- Zr7C2 (R3m, #160): DFT-r2SCAN calculated density 6.27 g cm⁻³, signed distance to the hull of all other phases (positive above) 22 meV per atom, energy of cohesion 6.59 eV per atom, density of states at the Fermi level 0.50 per eV per atom